Computed values

## CaGa2P2 [P63/mmc], As on P's site, in the growth that favours it most
r²SCAN with HSE06 band edges results
E_form (EF at midgap): 0.04 eV

## Zn2SnO4 [Cmmm], interstitial O, in the growth that favours it most
r²SCAN with HSE06 band edges results
remark: further charges may be stable
E_form (EF at midgap): 2.94 eV